DFT results

PBEsol predicts that Pt-site Cu (Cu_Pt) (site 3 of 4) in PdPt₉Ti₂ (space group P4/mmm) (1 out of 18) has a ΔE_sub of 0.48 eV.
r2SCAN gives Pt-site Pd (Pd_Pt) in AgLaPt₄ (space group F4̄3m) (1 out of 16) a ΔE_sub of 0.30 eV.